{"formula": "CsRb2ScF6", "sg": "Fm-3m", "xc": "r2SCAN", "remark": "doubtful: the cell and its end members may not have kept one structure", "formation energy referenced to the Fm-3m phases of Cs3ScF6 and Rb3ScF6 [meV/atom]": 52.89}